| crystal | symmetry | theory | lowest optical phonon at the zone centre (negative if imaginary) [cm⁻¹] | mean electronic relative permittivity | long-wavelength refractive index (mean over directions) |
|---|---|---|---|---|---|
| Cs4SSe | P4/mmm | PBEsol | 35.92 | 3.667 | 1.915 |